Calculated properties

## hydroxylated monoclinic HfO2(-111), with 2.3 terminal OH and 2.3 bridging OH per nm², reaction O-H* + MoO2Cl2 → O-MoO2Cl* + HCl at a full inhibitor layer of butanethiol (bound by BuSH + OH* → C4H9S* + H2O; 3.8 per nm²), 1.31 nm² cell
r2SCAN+rVV10 results
remark: not checked against measurements; from a constrained structure, not a true saddle; the inhibitors move aside, over an unknown barrier; the products lie above the transition state
E$_{TS}$ − E(separated reactants): 0.13 eV
transition-state energy difference between the inhibited and uninhibited surfaces (inhibited − uninhibited, each at its best site): 2.13 eV

## bare W(110) surface, reaction AlMe2(OiPr) → AlMe(OiPr)* + Me* (AlMe2(OiPr) = isopropoxodimethylaluminium) at a full inhibitor layer of butanethiol (bound by BuSH → C4H9S* + ½ H2; 6.1 per nm²), simulation cell cross-section 1.48 nm²
optB88-vdW//r2SCAN+rVV10 results
remark: not checked against measurements; the inhibitors move aside, over an unknown barrier
reaction energy with the products still adsorbed, referenced to the separated reactants: 3.07 eV

## amorphous MoO$_{3}$ with an OH density of 4.1 nm⁻², as a model of native Mo oxide, reaction Ru(EtCp)2 → C14H17Ru* + H* (by C-H scission, and then H2O leaves to the gas; Ru(EtCp)2 = bis(ethylcyclopentadienyl)ruthenium) at a full inhibitor layer of 3-hexyne (bound by hexyne + H* → C6H11*; 2.7 per nm²), less one molecule per cell,, at a gas pressure of 10 Pa, in a 1.46 nm² simulation cell
transition-state theory on rev-vdW-DF2//r2SCAN+rVV10 results
remark: not checked against measurements; from a constrained structure, not a true saddle; its electronic state is in doubt; one patch of a glass that a learned potential made; with estimated vibrations
common logarithm of the net per-site reaction rate in s⁻¹ at 150 °C, competition from other reactions ignored: -8.6
common logarithm of the net per-site reaction rate in s⁻¹ at 250 °C, competition from other reactions ignored: -7.2
common logarithm of the net per-site reaction rate in s⁻¹ at 350 °C, competition from other reactions ignored: -6.2

## amorphous Al2O3 with 7.2 OH per nm², reaction O-H* + InMe3 → O-InMe2* + CH4 (InMe3 = trimethylindium) at a full inhibitor layer of aniline (bound by aniline + OH* → C6H6N* + H2O; 4.5 per nm²), 1.11 nm² cell
ωB97M-V//r2SCAN+rVV10 results
remark: not checked against measurements; one patch of a glass that a learned potential made; the slab has a lower form
E$_{TS}$ − E(separated reactants): 0.81 eV
E$_{a}$ from the adsorbed state: 1.35 eV
transition-state energy difference between the inhibited and uninhibited surfaces (inhibited − uninhibited, each at its best site): 1.58 eV
reaction energy with the products still adsorbed, referenced to the separated reactants: -0.11 eV
reaction energy from the separated reactants to the separated products: -1.71 eV

## Si$_{3}$N$_{4}$ (amorphous, 4.3 F and 4.3 NH per nm² of surface), reaction N-H* + Hf(OtBu)4 → N-Hf(OtBu)3* + tBuOH (Hf(OtBu)4 = tetrakis(tert-butoxo)hafnium), at a gas pressure of 10 Pa, in a 1.16 nm² simulation cell
transition-state theory on optB88-vdW//r2SCAN+rVV10 results
remark: not checked against measurements; its edge-sharing tetrahedra may be unusually reactive; one patch of a glass that a learned potential made; the slab has a lower form
Arrhenius activation energy for desorption of the gaseous product at 250 °C: 0.83 eV
log10 of the desorption rate constant of the gaseous product in s⁻¹ at 250 °C: 9.9

## TiN(100) (clean surface), RuO4 adsorbed on a full inhibitor layer of hexafluoroacetylacetone (enol) (bound by Hhfac → C5HO2F6* + ½ H2; 2.8 per nm²), less one molecule per cell,, simulation cell cross-section 1.78 nm²
transition-state theory on r2SCAN+rVV10 results
remark: not checked against measurements; its electronic state is in doubt; with estimated vibrations
activation energy for molecular desorption from the Arrhenius equation at 250 °C: 7.67 eV
log10(A$_{des}$ / s⁻¹) for molecular desorption at 250 °C: 17.8
log10[k$_{des}$,mol (s⁻¹)] at 150 °C: -73.6
log10[k$_{des}$,mol (s⁻¹)] at 250 °C: -56.1
log10[k$_{des}$,mol (s⁻¹)] at 350 °C: -44.2

## bare Ru(0001) surface, reaction HfCl4 → HfCl3* + Cl* at a full inhibitor layer of butylsilane (bound by SiH3(nBu) → SiC4H10* + H2; 6.3 per nm²), at a gas pressure of 10 Pa, in a 1.57 nm² simulation cell
transition-state theory on optB88-vdW//r2SCAN+rVV10 results
remark: not checked against measurements; from a constrained structure, not a true saddle; the final products' energy is unknown; the inhibitors move aside, over an unknown barrier; the reference layer relaxed to a lower form; with estimated vibrations
common logarithm of the net per-site reaction rate in s⁻¹ at 150 °C, competition from other reactions ignored: -56.9
common logarithm of the net per-site reaction rate in s⁻¹ at 250 °C, competition from other reactions ignored: -46.1
common logarithm of the net per-site reaction rate in s⁻¹ at 350 °C, competition from other reactions ignored: -38.8

## Si0.5Ge0.5(100), with OH on each dimer's Si and H on its Ge, on alternate sides of the row, reaction MoCl5 → MoCl4* + Cl* (opening one of the surface's Si-Ge bonds), 1.22 nm² cell
rev-vdW-DF2//r2SCAN+rVV10 results
remark: r2SCAN+rVV10 missed its lab check on barriers; one random arrangement of the alloy
E$_{a}$ from the adsorbed state: 1.09 eV
E$_{TS}$ − E(separated reactants): -0.37 eV

## OH-terminated amorphous SiO$_{2}$ (4.1 OH nm⁻²), reaction Ru(tmm)(CO)3 → Ru(tmm)(CO)2* + CO (Ru(tmm)(CO)3 = tricarbonyl(trimethylenemethane)ruthenium) at a full inhibitor layer of phenylphosphonic acid (bound by PhPO3H2 + OH* → PC6H6O3* + H2O; 3.4 per nm²), less one molecule per cell,, at a gas pressure of 10 Pa, in a 1.45 nm² simulation cell
transition-state theory on r2SCAN+rVV10 results
remark: not checked against measurements; a higher saddle may lie on the way; an upper limit; assumes that the by-product leaves freely; from a constrained structure, not a true saddle; one patch of a glass that a learned potential made; the constraint may raise the top; the final products' energy is unknown; the slab has a lower form; with estimated vibrations
common logarithm of the net per-site reaction rate in s⁻¹ at 150 °C, competition from other reactions ignored: -31.0
common logarithm of the net per-site reaction rate in s⁻¹ at 250 °C, competition from other reactions ignored: -25.4
common logarithm of the net per-site reaction rate in s⁻¹ at 350 °C, competition from other reactions ignored: -21.6

## hydroxyl-covered hexagonal La$_{2}$O$_{3}$(0001) (OH coverage 10.0 nm⁻²), reaction [C6H5N]H* + Hf(NMe2)4 → [C6H5N]Hf(NMe2)3* + HNMe2 (Hf(NMe2)4 = tetrakis(dimethylamido)hafnium) at a full inhibitor layer of aniline (bound by aniline + OH* → C6H6N* + H2O; 3.3 per nm²), at a gas pressure of 10 Pa, in a 1.20 nm² simulation cell
transition-state theory on rev-vdW-DF2//r2SCAN+rVV10 results
remark: not checked against measurements; a higher saddle may lie on the way; an unconfirmed saddle; other bonds change too; the slab has a lower form; the surface has many forms, and lower ones may exist; the true top may be higher; with estimated vibrations
k$_{B}$ T² d ln k/dT for the reaction from the adsorbed state at 250 °C: 1.60 eV
decadic logarithm of the rate coefficient in s⁻¹ for reaction out of the adsorbed state at 250 °C: -5.0
log10 of the reaction probability at 250 °C: -22.1

## bare Mo(110) surface, reaction CHO2* + H2 → HCOOH + H* at a full inhibitor layer of HCOOH (bound by HCOOH → CHO2* + ½ H2; 7.2 per nm²), simulation cell cross-section 1.54 nm²
RPBE//r2SCAN+rVV10 results
remark: r2SCAN+rVV10 missed its lab check on layers' densities and losses
reaction energy with the products still adsorbed, referenced to the separated reactants: 0.58 eV
reaction energy from the separated reactants to the separated products: 0.61 eV
desorption energy E$_{des}$ of the gas-phase product: 0.02 eV

## bare Cu(111) surface, reaction C8H18O3P* + H2 → OctPO3H2 + H* at a full inhibitor layer of octylphosphonic acid (bound by OctPO3H2 → PC8H18O3* + ½ H2; 5.4 per nm²), simulation cell cross-section 1.48 nm²
optB88-vdW//r2SCAN+rVV10 results
remark: r2SCAN+rVV10 missed its lab check on layers' densities and losses; other bonds change too
reaction energy from the separated reactants to the separated products: 1.86 eV
desorption energy E$_{des}$ of the gas-phase product: 1.41 eV

## bare Co(0001), bis(ethylcyclopentadienyl)ruthenium adsorbed on a full inhibitor layer of butylphosphonic acid (bound by BuPO3H2 → PC4H10O3* + ½ H2; 5.4 per nm²), 1.47 nm² cell
r2SCAN+rVV10 results
remark: not checked against measurements
energy change on adsorption of the intact molecule (negative if bound): -0.49 eV

## wz-CoO(0001) with 5.7 bridging OH nm⁻², as a model of the native oxide on cobalt, HfI4 adsorbed, simulation cell cross-section 1.40 nm²
HSE06-D3(BJ)//r2SCAN+rVV10 results
remark: not checked against measurements; includes a rearrangement of the surface
energy change on adsorption of the intact molecule (negative if bound): -4.49 eV

## Si(100)-(2×1), with one OH and one H on each dimer, and every OH on the same side of the row, reaction O-H* + MoCl5 → O-MoCl4* + HCl, 1.18 nm² cell
rev-vdW-DF2//r2SCAN+rVV10 results
remark: r2SCAN+rVV10 missed its lab check on barriers; other bonds change too
E$_{TS}$ − E(separated reactants): -0.83 eV

## AlN(0001) with θ(NH$_{2}$) = 0.75 and θ(NH$_{3}$) = 0.25 per top-layer Al atom, reaction Mo(PhEt)2 → Mo(PhEt)* + PhEt (Mo(PhEt)2 = bis(ethylbenzene)molybdenum), at a gas pressure of 10 Pa, in a 1.00 nm² simulation cell
transition-state theory on optB88-vdW//r2SCAN+rVV10 results
remark: r2SCAN+rVV10 missed its lab check on sticking probabilities; a higher saddle may lie on the way; a lower path may exist; a structure isn't fully relaxed; an unconfirmed saddle; from a constrained structure, not a true saddle; the polar slab has an unscreened field
common logarithm of the net per-site reaction rate in s⁻¹ at 150 °C, competition from other reactions ignored: -10.2
common logarithm of the net per-site reaction rate in s⁻¹ at 250 °C, competition from other reactions ignored: -8.2
common logarithm of the net per-site reaction rate in s⁻¹ at 350 °C, competition from other reactions ignored: -6.8